Calculated properties

Formula & Case & Method & Mean Bader charge of Si [e] & Mean Bader charge of Hf [e] & Mean Bader charge of O [e] \\
\hline
antipolar orthorhombic (Pbca) HfO2 with Si on 6.25% of the cation sites and uncompensated vacancies on 3.12% of the O sites & stress-free, one quasi-random Hf30Si2O62 cell & r2SCAN+rVV10 & 2.05 & 2.71 & -1.38 \\